First-principles data

[WC] Ca-La-Cd compound CaLaCd in I4mm, No. 107 (remark: doubtful: it includes the strain energy of another functional's geometry): enthalpy of formation = -0.20 eV/atom
[SevenNet-0 (machine-learned potential)] barium scandium tin fluoride BaScSnF in P4/nmm, No. 129 (remark: doubtful: it relaxed to a cell whose proportions differ from the given one's by over 8%): enthalpy of formation = -1.79 eV/atom
[r²SCAN] BAlPSb in Fmm2, No. 42: enthalpy of formation = 0.00 eV/atom
[PET-OMat-S (machine-learned potential)] Ho-Mn compound HoMn2 in Fd-3m, No. 227: enthalpy of formation = 0.03 eV/atom
[PET-OMAD-S (machine-learned potential)] thallium lead bromide TlPbBr3 in Pm-3m, No. 221: enthalpy of formation = -0.85 eV/atom
[r²SCAN] Ni-Pt-Sn compound NiPtSn8 in C222, No. 21: enthalpy of formation = -0.11 eV/atom
[r²SCAN] Y-Sc-Ga compound Y3ScGa4 in Im-3m, No. 229: enthalpy of formation = -0.64 eV/atom
[SOGGA] ordered BaSn0.5Ge0.5O3 in P4/mmm, No. 123 (remark: doubtful: it includes the strain energy of another functional's geometry): enthalpy of formation = -2.28 eV/atom
[r²SCAN] Zr-V compound Zr4V5 in I4/mmm, No. 139: enthalpy of formation = 0.15 eV/atom
[AM05] Pt-Rh-Al compound Pt2RhAl3 in P4/mmm, No. 123: enthalpy of formation = -0.97 eV/atom
[r²SCAN] Ru-Co-Ni compound Ru2Co4Ni in R3m, No. 160 (remark: doubtful: it includes the strain energy of another functional's geometry): enthalpy of formation = 0.17 eV/atom
[MACE-MPA-0 (machine-learned potential)] Nb4W2CoAl in R-3m: enthalpy of formation = -0.04 eV/atom
[MACE-MPA-0 (machine-learned potential)] MgBAsO5 in P3_121, No. 152: enthalpy of formation = -2.06 eV/atom
[LDA] ruthenium vanadium oxide Ru2VO6 in Cmmm, No. 65 (remark: doubtful: it includes the strain energy of another functional's geometry): enthalpy of formation = -1.94 eV/atom
[r²SCAN] calcium cobalt nickel silicide CaCoNiSi2 in I-4m2, No. 119 (remark: doubtful: a missing or small moment may come from starting with too little spin, or none): enthalpy of formation = -0.58 eV/atom
[revTPSS] ordered Sn0.5Ge0.5S0.25Se0.75 in Cmmm, No. 65 (remark: doubtful: it includes the strain energy of another functional's geometry): enthalpy of formation = -0.33 eV/atom
[vdW-DF2] HfSeHBr in R3m: enthalpy of formation = -1.15 eV/atom
[PBEsol] MgB2Te4 in I4/m, No. 87: enthalpy of formation = 0.07 eV/atom
[TPSS] titanium manganese oxide TiMnO4 in P2_1/c, No. 14 (remark: doubtful: it includes the strain energy of another functional's geometry): enthalpy of formation = -2.36 eV/atom
[r2SCAN+D3(BJ)] C20H13Br2N in P-1, No. 2: enthalpy of formation = -0.02 eV/atom
[LDA] HfZrTi2O8 in P-42m (remark: doubtful: it includes the strain energy of another functional's geometry): enthalpy of formation = -3.74 eV/atom
[r²SCAN] titanium indium nitride Ti2InN in R3m, No. 160: enthalpy of formation = -1.20 eV/atom
[PBEsol] Mo-Ru-Zn compound MoRu2Zn in Fm-3m, No. 225: enthalpy of formation = -0.05 eV/atom
[SevenNet-0 (machine-learned potential)] Fe3Pb in P63/mmc: enthalpy of formation = 0.27 eV/atom
[RPA@r2SCAN] Ti2V2CN3 in Cmmm, No. 65: enthalpy of formation = -1.26 eV/atom
[PET-OMat-S (machine-learned potential)] FeNiSe4 in P21/c: enthalpy of formation = -0.28 eV/atom
[r²SCAN] calcium titanium nitride CaTiN2 in P3m1, No. 156: enthalpy of formation = -1.35 eV/atom
[SOGGA11] YTiTaO6 (yttrium titanium tantalate) in P-31c, No. 163: enthalpy of formation = -2.87 eV/atom
[PBEsol] Pb3SnS3Te in Amm2, No. 38: enthalpy of formation = -0.45 eV/atom
[RPA@r2SCAN] Ni2In-type CaH2 in P63/mmc, started as P63/mmc: enthalpy of formation = -0.56 eV/atom; vs experiment: CaH2 (orthorhombic, Pnma): formation enthalpy = -46.6 kcal/mol
[HSE06] Sc3RhGaAl2SnGe in Imm2, No. 44 (remark: doubtful: it includes the strain energy of another functional's geometry): enthalpy of formation = -0.87 eV/atom
[PBEsol] Cr-Ni-Ir compound Cr2NiIr5 in I4/mmm, No. 139: enthalpy of formation = -0.14 eV/atom